Calculated properties

Formula & Case & Theory & Remark & Result \\
\hline
the reaction Ru(acac)2(CO)2* → Ru(acac)2(CO)* + CO* on Ru(0001) precovered with 7.5 O per nm² & 1.59 nm² cell, acac: acetylacetonate & RPBE//rev-vdW-DF2 & the reactant is unbound in this method, so this means little & activation energy from the adsorbed reactant 0.44 eV \\
gas-phase dissociation WCl5(thf)⁻ → WCl4(thf) + Cl⁻ & thf: tetrahydrofuran & ωB97M-V//ωB97X-D3(BJ) & not checked against measurements; far from the other functionals & energy of dissociation at 0 K 2.35 eV \\
cubic Y$_{2}$O$_{3}$ & defect pair of a hydrogen interstitial and calcium on the yttrium site ($\mathrm{H_{i}}$–$\mathrm{Ca_{Y}}$), global-minimum configuration found for each charge state & HSE06 & not checked against measurements & lowest eigenvalue of the elastic dipole tensor in charge state 0 (positive for lattice expansion) 2.1 eV; middle principal value of the elastic dipole tensor P$_{ij}$ at q = 0 (positive = expands the crystal) 3.8 eV; largest principal value of the elastic dipole tensor in charge state 0 (positive for lattice expansion) 6.4 eV \\
H diffusion along the Σ5 (210)[001] symmetric tilt grain boundary in bcc Nb & - & RPBE & the same calculation in r2SCAN missed its lab check & activation energy Q for diffusion parallel to [001], incl. any defect formation 0.20 eV; activation energy Q for diffusion parallel to [1$\bar{2}$0], incl. any defect formation 0.30 eV; activation energy in the easiest direction minus the bulk value 0.05 eV; segregation-corrected activation energy difference, Q$_{gb}$ + E$_{seg}$ − Q$_{bulk}$ (easiest direction) 0.00 eV \\